r²SCAN predicts that Mg4Pd2Sn5 [P2/m, No. 10] has a density of states within about 0.4 eV of the Fermi energy of 0.360 states/eV per atom.
r²SCAN+D3(BJ)-ATM+SOC predicts that Zr4Ti7VMo4 [I4/mmm, No. 139] (middle pair) has a density of states within about 0.4 eV of the Fermi energy of 1.321 states/eV per atom.
HSE gives a neutral interstitial hydrogen atom in BaCuN [P-1, No. 2] (36 atoms/cell) a calculated largest spacing between adjacent energy levels near the Fermi level of 0.531 eV and a calculated occupied-unoccupied gap of 0.000 eV.
r²SCAN gives vanadium-site niobium in Ti3VC2P2 [P3m1, No. 156] (substituted fraction x = 1/4) a density of states within about 0.4 eV of the Fermi energy of 0.425 states/eV per atom.
r²SCAN gives cadmium-site silver (site 1 of 3) in Mg2Cd3ZnS6 [P3m1, No. 156] (substituted fraction x = 1/12) a substitution energy of 2.29 eV.
r²SCAN predicts that LaTiSnO6 [I-4, No. 82] has a density ρ of 5.463 g cm⁻³, an average nearest-neighbor distance ⟨d_NN⟩ of 2.013 Å, a cell parameter a of 5.529 Å, a lattice constant c of 7.983 Å, a Ti–neighbour distance averaged over the 6 closest atoms of 1.945 Å and a Sn–neighbour distance averaged over the 6 closest atoms of 2.041 Å.
PET-OMat-S (machine-learned potential) gives Sc3AuAl2 [P4/mmm, No. 123] a Voigt–Reuss–Hill shear modulus of 32.00 GPa, a VRH Young's modulus of 84.85 GPa, an elastic tensor component C11 of 97.21 GPa, an elastic tensor component C12 of 78.34 GPa, an elastic tensor component C13 of 75.13 GPa and an elastic tensor component C33 of 84.81 GPa.
r²SCAN gives a neutral carbon vacancy (next to 6 V) in Zr3V2C5 [R-3m, No. 166] (40 atoms/cell) an average displacement of first-nearest-neighbor atoms away from the defect site of 0.147 Å and a maximum change in position of a host atom of 0.151 Å.
HSE predicts that a neutral nickel vacancy in Ni3Sb [Pm-3n, No. 223] (32 atoms/cell) (remark: doubtful: the average over energy may be far from the value at the Fermi level itself, and can even change the other way) has a density of states within about 0.4 eV of the Fermi energy of 0.570 states/eV per atom.
PET-OMat-S (machine-learned potential) gives a neutral native copper interstitial in breathing pyrochlore CuGaCr4S8 (28 atoms per supercell, pure elements as reference) (remark: not the ground state) a formation enthalpy of 1.22 eV.
HSEsol gives Mn6B2Si [Immm, No. 71] a density of states within about 0.4 eV of the Fermi energy of 0.580 states/eV per atom.
GGA-PBEsol gives Ni6Co8AlRu [I4/mmm, No. 139] a formation energy from the elements of -0.03 eV atom⁻¹.